First-principles data

Formula; System; Functional; Remark; Shortest bond from adsorbate Hf to surface Ti [angstrom]; Shortest bond from adsorbate I to surface Ti [angstrom]; Shortest bond from adsorbate Hf to surface O [angstrom]; Largest Δd(Hf-I) on adsorption [angstrom]
HfI4 adsorbed on TiN(111), with a full layer of O in the places of the next N; coverage 1.08 per nm², intact; r2SCAN+rVV10; "an idealized termination; at best metastable, as a reacted form is lower in r2SCAN+rVV10; a bond of the surface opens"; 3.57; 2.94; 1.99; 0.303